amorphous In-Ga-O with In:Ga = 3:1, In atom (bonded to 6 O; to 5 O without the defect; 2.59 Å from the defect) at interstitial H (charge -1; as a hydroxyl; nearest metals Ga at 2.5 Å, In at 2.6 Å, In at 2.9 Å, Ga at 3.0 Å and In at 3.1 Å)
functional: r2SCAN
remark: such values missed their lab check, which had only other elements; a learned potential made the glass; metals trap two of the electrons, and in HSE06 such forms are almost never as stable as charge +1; the sign means little, as η is near 1
quadrupole coupling C_Q of ¹¹⁵In: 114 MHz
field-gradient asymmetry η: 0.90

low-density a-InGaZnO$_{4}$ model with ρ = 5.53 g·cm⁻³, In atom (bonded to 5 O; 3.65 Å from the defect) at interstitial H (charge -1; as H on metal; nearest metals Zn at 1.7 Å, Zn at 1.9 Å, Zn at 2.1 Å, Ga at 2.7 Å and Zn at 2.7 Å)
functional: HSE06 on r2SCAN geometries
remark: such values missed their lab check, which had only other elements; a learned potential made the glass; usually not the lowest form at this charge; the sign means little, as η is near 1
quadrupole coupling C_Q of ¹¹⁵In: 238 MHz

amorphous InGaZnO_x (In/Ga/Zn molar ratio 3/1/1), In atom (bonded to 5 O at 2.07 to 2.22 Å) (the higher in coupling of 2 such), defect-free, quenched sample 2
functional: LAK on r2SCAN geometries
remark: such values missed their lab check, which had only other elements; a learned potential made the glass
quadrupole coupling C_Q of ¹¹⁵In: 196 MHz

amorphous InGaZnO_x (In/Ga/Zn molar ratio 1/1/4), In atom (bonded to 5 O at 2.08 to 2.37 Å), defect-free, quenched sample 4
functional: r2SCAN with semicore states
remark: such values missed their lab check, which had only other elements; a learned potential made the glass
quadrupole coupling C_Q of ¹¹⁵In: -256 MHz

amorphous InGaZnO_x (In/Ga/Zn molar ratio 5/1/6), In atom (bonded to 6 O; to 5 O without the defect; 3.96 Å from the defect) at an O vacancy holding one H (charge +1; as H on metal; the missing O was bonded to 1 In and 3 Zn; nearest metals Zn at 1.8 Å, In at 2.1 Å, Zn at 2.4 Å, Zn at 2.4 Å and In at 3.6 Å)
functional: HSE06 on r2SCAN geometries
remark: such values missed their lab check, which had only other elements; a learned potential made the glass
quadrupole coupling C_Q of ¹¹⁵In: -192 MHz

amorphous InGaZnO_x (In/Ga/Zn molar ratio 4/2/3), In atom (bonded to 5 O at 2.08 to 2.29 Å), defect-free, quenched sample 3
functional: r2SCAN with semicore states
remark: such values missed their lab check, which had only other elements; a learned potential made the glass
quadrupole coupling C_Q of ¹¹⁵In: -115 MHz

amorphous In-Ga-O with In:Ga = 2:1, In atom (with a share of the trapped electrons; neighbours O at 2.10, 2.15, 2.25 and 2.27 Å; nearest metal Ga at 2.60 Å; 4.53 Å from the defect) at interstitial H (charge -1; as a hydroxyl; nearest metals Ga at 2.4 Å, In at 2.7 Å, In at 2.8 Å, In at 2.8 Å and In at 3.2 Å)
functional: r2SCAN
remark: such values missed their lab check, which had only other elements; a learned potential made the glass; it may ionize in a larger cell; metals trap two of the electrons, and in HSE06 such forms are almost never as stable as charge +1
quadrupole coupling C_Q of ¹¹⁵In: -313 MHz
field-gradient asymmetry η: 0.86

amorphous-phase In$_{2}$O$_{3}$, In atom (bonded to 6 O at 2.07 to 2.40 Å), defect-free, quenched sample 2
functional: r2SCAN with semicore states
remark: such values missed their lab check, which had only other elements; a learned potential made the glass; the sign means little, as η is near 1
quadrupole coupling C_Q of ¹¹⁵In: 175 MHz

amorphous In-Zn-O with In:Zn = 1:3, In atom (bonded to 5 O at 2.07 to 2.18 Å), defect-free, quenched sample 4
functional: r2SCAN
remark: such values missed their lab check, which had only other elements; a learned potential made the glass
quadrupole coupling C_Q of ¹¹⁵In: 284 MHz
field-gradient asymmetry η: 0.26

amorphous In-Zn-O with In:Zn = 2:1, In atom (bonded to 5 O; 3.65 Å from the defect) at an O vacancy holding one H (charge -1; as H on metal; the missing O was bonded to 3 In and 1 Zn; nearest metals Zn at 1.8 Å, In at 1.8 Å, In at 2.2 Å, Zn at 2.9 Å and In at 3.2 Å)
functional: r2SCAN
remark: such values missed their lab check, which had only other elements; a learned potential made the glass; it may ionize in a larger cell; metals trap two of the electrons, and in HSE06 such forms are almost never as stable as charge +1
quadrupole coupling C_Q of ¹¹⁵In: 204 MHz
field-gradient asymmetry η: 0.86

amorphous In-Ga-Zn oxide (In:Ga:Zn = 10:1:1), In atom (bonded to 6 O; 3.65 Å from the defect) at interstitial H (charge -1; as H on metal; nearest metals In at 1.8 Å, In at 2.1 Å, Ga at 2.9 Å, In at 3.6 Å and In at 3.7 Å)
functional: LAK on r2SCAN geometries
remark: such values missed their lab check, which had only other elements; a learned potential made the glass; usually not the lowest form at this charge; the sign means little, as η is near 1
quadrupole coupling C_Q of ¹¹⁵In: 71 MHz

amorphous InGaZnO_x (In/Ga/Zn molar ratio 2/1/1), In atom (bonded to 5 O at 2.08 to 2.19 Å) (the lower in coupling of 2 such), defect-free, quenched sample 1
functional: LAK on r2SCAN geometries
remark: such values missed their lab check, which had only other elements; a learned potential made the glass
quadrupole coupling C_Q of ¹¹⁵In: -206 MHz

amorphous In-Zn-O with In:Zn = 1:1, In atom (bonded to 5 O and 1 H; to 6 O without the defect; 2.14 Å from the defect) at an O vacancy holding one H (charge +1; as H on metal; the missing O was bonded to 3 In and 1 Zn; nearest metals Zn at 2.0 Å, In at 2.2 Å, In at 2.2 Å, In at 2.7 Å and Zn at 3.3 Å)
functional: LAK on r2SCAN geometries
remark: such values missed their lab check, which had only other elements; a learned potential made the glass
quadrupole coupling C_Q of ¹¹⁵In: -96 MHz

amorphous InGaZnO_x (In/Ga/Zn molar ratio 1/1/2), In atom (bonded to 6 O; 3.88 Å from the defect) at an O vacancy holding one H (charge -1; as H on metal; the missing O was bonded to 3 In and 1 Zn; nearest metals Zn at 1.9 Å, In at 2.2 Å, In at 2.6 Å, In at 3.1 Å and Zn at 3.7 Å)
functional: LAK on r2SCAN geometries
remark: such values missed their lab check, which had only other elements; a learned potential made the glass; metals trap two of the electrons, and in HSE06 such forms are almost never as stable as charge +1; includes a lasting rearrangement of the glass
quadrupole coupling C_Q of ¹¹⁵In: -278 MHz

amorphous In-Ga-Zn oxide (In:Ga:Zn = 3:1:2), In atom (bonded to 6 O at 2.12 to 2.42 Å), defect-free, quenched sample 6
functional: r2SCAN
remark: such values missed their lab check, which had only other elements; a learned potential made the glass
quadrupole coupling C_Q of ¹¹⁵In: -108 MHz
field-gradient asymmetry η: 0.77

amorphous InGaZnO_x (In/Ga/Zn molar ratio 4/1/1), In atom (bonded to 6 O at 2.06 to 2.42 Å), defect-free, quenched sample 3
functional: HSE06 on r2SCAN geometries
remark: such values missed their lab check, which had only other elements; a learned potential made the glass
quadrupole coupling C_Q of ¹¹⁵In: 336 MHz

amorphous InGaZnO_x (In/Ga/Zn molar ratio 5/1/3), In atom (bonded to 5 O and 1 H; to 5 O without the defect; 2.17 Å from the defect) at an O vacancy holding one H (charge +1; as H on metal; the missing O was bonded to 3 In and 1 Zn; nearest metals In at 1.9 Å, In at 2.5 Å, In at 2.5 Å, Zn at 2.6 Å and In at 3.3 Å)
functional: HSE06 on r2SCAN geometries
remark: such values missed their lab check, which had only other elements; a learned potential made the glass; includes a lasting rearrangement of the glass; the sign means little, as η is near 1
quadrupole coupling C_Q of ¹¹⁵In: 266 MHz

amorphous InGaZnO_x (In/Ga/Zn molar ratio 2/2/1), In atom (bonded to 5 O and 1 H; to 5 O without the defect; 1.83 Å from the defect) at interstitial H (charge -1; as H on metal; nearest metals Zn at 1.8 Å, In at 1.8 Å, Ga at 2.5 Å, Ga at 3.1 Å and In at 3.2 Å)
functional: HSE06 on r2SCAN geometries
remark: such values missed their lab check, which had only other elements; a learned potential made the glass; usually not the lowest form at this charge
quadrupole coupling C_Q of ¹¹⁵In: 248 MHz